ab initio molecular dynamics (r2SCAN, at a learned potential's melting point) predicts that Na2In3Bi3 [P3m1] (temperature: melting, phases: both) has an AIMD crystal volume at the calculated melting temperature of 33.94 Å3/atom.